Simulation summary

We ran ωB97M-V/SMD//B3LYP-D4 on the transition state in the aqueous oxidation of the Ge-H bond of GeH(GeH3)2-H (a cluster model of germanium) by H2O2 with F⁻ (3 further explicit waters, etchant at 1 mol/L, its parts already together, one-step oxidation; at this point: Ge-O forms, H-O forms, Ge-H breaks, O-O breaks and H transfer) (remark: probably too high, as this functional overestimates saddles with a long O-O bond) and found that its Wiberg index of the scissile Ge–H bond to the leaving group is 0.62, its IAO charge on the central Ge atom is 0.19 e, its IAO charge on the leaving H is 0.05 e and its Wiberg bond index of the forming Ge–O bond is 0.13.